DFT results

At the r²SCAN level, trigonal Ti-Ni-Al compound TiNiAl$_2$(11$\bar{2}$0) surface [P3m1, #156] (d$_{slab}$ = 7.0 Å) shows an average nearest-neighbor distance of 2.478 angstrom, a film thickness (nucleus to nucleus) of 5.760 angstrom and a shortest nearest-neighbor distance of 2.310 angstrom.

At the r²SCAN level, tetragonal Nb-Pd compound NbPd(101) surface [P4/mmm, #123] (d$_{slab}$ = 6.9 Å) shows an average nearest-neighbor distance of 2.757 angstrom, a film thickness (nucleus to nucleus) of 4.588 angstrom and a shortest nearest-neighbor distance of 2.733 angstrom.